Simulation summary

Task: estimate the CAM-B3LYP result for C4H9N [P21/c] (+6.75% shear strain between [100] and [010]) (remark: doubtful: the cell may not be fully relaxed).
Answer: calculated band gap Eg 8.67 eV

Q: What does LDA give for GaAl3PAs3 [P3m1]?
A: The calculated band gap Eg is 1.15 eV.

Task: estimate the HSE06 result for the magnesium copper titanium telluride MgCu2TiTe4 [Fmm2].
Answer: calculated band gap Eg 1.36 eV

Q: What does LDA+SOC give for intermetallic MnAg3 [Pm-3m] (remark: not the ground state)?
A: The calculated band gap Eg is 0.00 eV.